Calculated properties

HSE06 (VASP, unrelaxed, k points: 2, spin: True) predicts that As_Ge on the film side of the a-Ti0.62(Si,Ge)0.38/Si0.5Ge0.5 interface (site 7, coordinated by 8 Ti and 1 Si, sample 1) has an energy change on segregation from the bulk of -1.38 eV and a shift in the Schottky barrier for electrons of 0.061 eV.
HSE06 with spin–orbit coupling gives Ga for Si in the film (site 1, with 2 Ge and 2 Si as neighbours) at a contact of amorphous Ti0.50(Si,Ge)0.50 on Si0.5Ge0.5, sample 11 an energy change on segregation from the bulk of -0.81 eV and a shift in the Schottky barrier for electrons of 0.145 eV.